TaF₅ adsorbed on a β-Si₃N₄(0001) surface terminated with 6.0 NH₂ nm⁻² and 6.0 NH nm⁻² (coverage 0.67 per nm², intact) was studied in HSE06-D3//r2SCAN+rVV10 (remark: not checked against measurements; counts from the monomer, though the vapour can be largely dimers), where its adsorption energy, defined as E(adsorbate/surface) − E(surface) − E(free adsorbate) equals -1.96 eV.
InMe3 adsorbed on α-cristobalite SiO2(101) with 4.9 Si-CH3 per nm² (coverage 0.61 per nm², intact) was studied in HSE06-D3//r2SCAN+rVV10 (remark: not checked against measurements), where its adsorption energy, defined as E(adsorbate/surface) − E(surface) − E(free adsorbate) equals -0.56 eV.
Within r2SCAN+rVV10, tBuOH adsorbed on amorphous Al2O3 with 7.2 OH per nm² (coverage 0.90 per nm², intact) (remark: not checked against measurements; one small patch, and a learned potential made the glass; the surface is metastable, as it has a lower form) is found to have an adsorption energy, defined as E(adsorbate/surface) − E(surface) − E(free adsorbate) of -1.20 eV.
NH₃ on GaN(0001) terminated by a 3:1 mix of OH and H₂O on the top Ga atoms (coverage 0.95 per nm², intact) was studied in ωB97M-V//r2SCAN+rVV10 (remark: not checked against measurements; the slab has an unscreened polarization field; the surface is metastable, as it has a lower form; at best metastable, as a reacted form is lower in r2SCAN+rVV10), where its adsorption energy, defined as E(adsorbate/surface) − E(surface) − E(free adsorbate) equals -0.49 eV.
H₂S on the 2×1 reconstructed Si(100) surface terminated by one Cl per dimer atom (coverage 0.85 per nm², intact) was studied in CCSD(T)-corrected RPA+rSE//r2SCAN+rVV10 (remark: not checked against measurements), where its adsorption energy, defined as E(adsorbate/surface) − E(surface) − E(free adsorbate) equals -0.17 eV.
PhEt adsorbed on bare Cu(111) (coverage 0.67 per nm², intact) was studied in r2SCAN+rVV10 (remark: this method missed its lab check), where its adsorption energy, defined as E(adsorbate/surface) − E(surface) − E(free adsorbate) equals -1.05 eV.
Within HSE06-D3//r2SCAN+rVV10, EtSH adsorbed on bare monoclinic HfO2(-111) (coverage 0.76 per nm², intact) (remark: not checked against measurements; at best metastable, as a reacted form is lower in r2SCAN+rVV10) is found to have an adsorption energy, defined as E(adsorbate/surface) − E(surface) − E(free adsorbate) of -1.25 eV.
Within HSE06-D3//r2SCAN+rVV10, Ta(NMe2)5 adsorbed on hydroxylated anatase TiO2(001), with 4.7 terminal OH per nm² (coverage 0.78 per nm², intact) (remark: not checked against measurements; the gap nearly closes, so it's sensitive to the cell and method; the real surface's reconstruction is left out; at best metastable, as a reacted form is lower in r2SCAN+rVV10) is found to have an adsorption energy, defined as E(adsorbate/surface) − E(surface) − E(free adsorbate) of -1.10 eV.
Within rev-vdW-DF2, MoO₂Cl₂ adsorbed on Mo(110) already carrying 5.3 H adatoms per square nanometre (1.12 nm² cell) (remark: this method missed its lab check on clean surfaces; it may split as it lands) is found to have an energy of adsorption (negative = exothermic) of -4.89 eV and a ΔΔE_ads vs. clean surface (positive = weaker binding) of 0.10 eV.
Within ωB97M-V//r2SCAN+rVV10, TiCl4 adsorbed on bare tetragonal SrTiO3(001), TiO2-ended (coverage 0.83 per nm², intact) (remark: not checked against measurements; partly dissociated, with a bond stretched by over 18%; the real surface's reconstruction is left out; at best metastable, as a reacted form is lower in r2SCAN+rVV10; a bond of the surface opens) is found to have an adsorption energy, defined as E(adsorbate/surface) − E(surface) − E(free adsorbate) of -3.41 eV.
SiBr4 adsorbed on Si-terminated ZrSi2(021) (axes c < a < b) was studied in optB88-vdW//rev-vdW-DF2 (remark: the same calculation in rev-vdW-DF2 missed its lab check), where its energy of adsorption (negative = exothermic) equals -0.61 eV and its reaction energy to form it from the gases HBr, SiH₄ and H₂ equals -3.70 eV.
HF on the monoclinic ZrO₂(1̄11) facet, hydroxylated with 2.3 terminal and 2.3 bridging OH per nm² and carrying 2.3 H₂O per nm² (coverage 0.75 per nm², intact) was studied in rev-vdW-DF2//r2SCAN+rVV10 (remark: not checked against measurements; at best metastable, as a reacted form is lower in r2SCAN+rVV10), where its adsorption energy, defined as E(adsorbate/surface) − E(surface) − E(free adsorbate) equals -0.78 eV.